4H-GaN in No. 186
functional: r²SCAN with independent particles and HSE06's gap, where absorption reaches 1 per μm
photon energy at α = 1 × 10⁴ cm⁻¹: 3.12 eV

Rb$_2$Te$_2$ in No. 189
functional: r²SCAN+rVV10 with independent particles and HSE06's gap, where absorption reaches 1 per μm
remark: by direct transitions alone, 1.96 eV above the indirect gap
photon energy at α = 1 × 10⁴ cm⁻¹: 3.16 eV

AlNb$_2$O$_6$ in No. 136
functional: an independent-particle absorption spectrum (r²SCAN, shifted to HSE06's gap)
remark: by direct transitions alone, 0.03 eV above the indirect gap
photon energy at α = 1 × 10⁴ cm⁻¹: 1.63 eV

Zn$_3$Ge$_2$Te$_5$ in No. 160
functional: r²SCAN with independent particles and HSE06's gap, where absorption reaches 1 per μm
remark: by direct transitions alone, 0.03 eV above the indirect gap
photon energy at α = 1 × 10⁴ cm⁻¹: 1.60 eV

GdAu$_3$O$_6$ in No. 164, gap: HSE06, wavelength: 589, thickness: 500
functional: r²SCAN with independent particles and HSE06's gap, where absorption reaches 1 per μm
remark: by direct transitions alone, 0.44 eV above the indirect gap
photon energy at α = 1 × 10⁴ cm⁻¹: 3.57 eV

TiV2O6 in Cm
functional: r²SCAN+U with independent particles and r²SCAN+U's gap, where absorption reaches 1 per μm
remark: by direct transitions alone, 0.10 eV above the indirect gap
photon energy at α = 1 × 10⁴ cm⁻¹: 1.21 eV

NaLuO$_2$ in No. 166, gap: HSE06, wavelength: 589, thickness: 500
functional: r²SCAN with independent particles and HSE06's gap, where absorption reaches 1 per μm
photon energy at α = 1 × 10⁴ cm⁻¹: 5.52 eV

ThMo$_6$Se$_8$ in No. 148, gap: HSE06, wavelength: 1550, thickness: 500
functional: r²SCAN+rVV10 with independent particles and HSE06's gap, where absorption reaches 1 per μm
remark: by direct transitions alone, 0.20 eV above the indirect gap
photon energy at α = 1 × 10⁴ cm⁻¹: 1.40 eV